Zr2Ni3CuIn2 in P3m1
functional: DFT-r2SCAN
Vzz(Cu): -2.75 ×10²¹ V/m²
copper electric field gradient (EFG) asymmetry parameter: 0.00
magnitude of the Cu quadrupole coupling constant: 14.6 MHz
highest-frequency Cu NQR line: 7.30 MHz

monoclinic C13H9ClFNO in Cc
functional: r²SCAN+rVV10
Vzz(O): -14.5 ×10²¹ V/m²
oxygen electric field gradient (EFG) asymmetry parameter: 0.37
magnitude of the O quadrupole coupling constant: 8.99 MHz
highest-frequency O NQR line: 2.63 MHz
Vzz(N): -6.96 ×10²¹ V/m²
nitrogen electric field gradient (EFG) asymmetry parameter: 0.38

orthorhombic Ba4AgAu3 in Pmm2
functional: DFT-r2SCAN
Vzz(Ag): 5.62 ×10²¹ V/m²
silver electric field gradient (EFG) asymmetry parameter: 0.44

tetragonal LiCu2AsSe4 in I-42m
functional: DFT-r2SCAN
Vzz(Se): 46.1 ×10²¹ V/m²
selenium electric field gradient (EFG) asymmetry parameter: 0.26

monoclinic KLuP2O7 in P2_1/c
functional: DFT-r2SCAN
Vzz(K): -1.35 ×10²¹ V/m²
potassium electric field gradient (EFG) asymmetry parameter: 0.74
magnitude of the K quadrupole coupling constant: 1.96 MHz
highest-frequency K NQR line: 1.07 MHz
Vzz(Lu): 9.04 ×10²¹ V/m²
lutetium electric field gradient (EFG) asymmetry parameter: 0.64

monoclinic LaAg3Au in P2_1/m
functional: DFT-r2SCAN
Vzz(La): 5.03 ×10²¹ V/m²
lanthanum electric field gradient (EFG) asymmetry parameter: 0.80
magnitude of the La quadrupole coupling constant: 25.1 MHz
highest-frequency La NQR line: 5.01 MHz

tetragonal Zr2AgGe2 in P4/mbm
functional: DFT-r2SCAN
Vzz(Zr): 3.40 ×10²¹ V/m²
zirconium electric field gradient (EFG) asymmetry parameter: 0.52
magnitude of the Zr quadrupole coupling constant: 14.5 MHz
highest-frequency Zr NQR line: 4.15 MHz
Vzz(Ag): -2.79 ×10²¹ V/m²
silver electric field gradient (EFG) asymmetry parameter: 0.00

CsNdS2 in R-3m
functional: r²SCAN+rVV10
Vzz(Cs): -15.1 ×10²¹ V/m²
cesium electric field gradient (EFG) asymmetry parameter: 0.00
magnitude of the Cs quadrupole coupling constant: 1.25 MHz
highest-frequency Cs NQR line: 0.269 MHz
Vzz(S): -0.018 ×10²¹ V/m²
sulfur electric field gradient (EFG) asymmetry parameter: 0.00

tetragonal Y4ScRu5 in P4/mmm
functional: DFT-r2SCAN
Vzz(Sc): 1.29 ×10²¹ V/m²
scandium electric field gradient (EFG) asymmetry parameter: 0.00
magnitude of the Sc quadrupole coupling constant: 6.84 MHz
highest-frequency Sc NQR line: 1.47 MHz

hexagonal Mg3In in P6_3/mmc
functional: DFT-r2SCAN
Vzz(Mg): -0.25 ×10²¹ V/m²
magnesium electric field gradient (EFG) asymmetry parameter: 0.66
magnitude of the Mg quadrupole coupling constant: 1.23 MHz
highest-frequency Mg NQR line: 0.344 MHz
Vzz(In): 0.56 ×10²¹ V/m²
indium electric field gradient (EFG) asymmetry parameter: 0.00

Sr2PdTeO6 in C2/m
functional: DFT-r2SCAN
Vzz(Sr): -8.09 ×10²¹ V/m²
strontium electric field gradient (EFG) asymmetry parameter: 0.57
magnitude of the Sr quadrupole coupling constant: 59.7 MHz
highest-frequency Sr NQR line: 9.68 MHz
Vzz(Te): -11.2 ×10²¹ V/m²
tellurium electric field gradient (EFG) asymmetry parameter: 0.01

rhombohedral Ba2Sc2Mg15 in R-3m
functional: DFT-r2SCAN
Vzz(Sc): 0.57 ×10²¹ V/m²
scandium electric field gradient (EFG) asymmetry parameter: 0.00
magnitude of the Sc quadrupole coupling constant: 3.03 MHz
highest-frequency Sc NQR line: 0.650 MHz

tetragonal TiTa2Ge2 in P4/mbm
functional: DFT-r2SCAN
Vzz(Ti): -1.49 ×10²¹ V/m²
titanium electric field gradient (EFG) asymmetry parameter: 0.00
magnitude of the Ti quadrupole coupling constant: 8.88 MHz
highest-frequency Ti NQR line: 1.90 MHz
Vzz(Ta): 4.27 ×10²¹ V/m²
tantalum electric field gradient (EFG) asymmetry parameter: 0.94

BaSrNiCu in R3m
functional: r²SCAN+rVV10
Vzz(Cu): 5.15 ×10²¹ V/m²
copper electric field gradient (EFG) asymmetry parameter: 0.00
magnitude of the Cu quadrupole coupling constant: 27.4 MHz
highest-frequency Cu NQR line: 13.7 MHz

Ca2RhPdN in P4/mmm
functional: DFT-r2SCAN
Vzz(Ca): -3.84 ×10²¹ V/m²
calcium electric field gradient (EFG) asymmetry parameter: 0.54
magnitude of the Ca quadrupole coupling constant: 3.79 MHz
highest-frequency Ca NQR line: 0.788 MHz
Vzz(Rh): -15.2 ×10²¹ V/m²
rhodium electric field gradient (EFG) asymmetry parameter: 0.00

BaCo4Sn12 in Im-3
functional: DFT-r2SCAN
Vzz(Ba): 0.03 ×10²¹ V/m²
Vzz(Co): 5.85 ×10²¹ V/m²
cobalt electric field gradient (EFG) asymmetry parameter: 0.17
magnitude of the Co quadrupole coupling constant: 59.4 MHz
highest-frequency Co NQR line: 12.7 MHz
Vzz(Sn): -19.9 ×10²¹ V/m²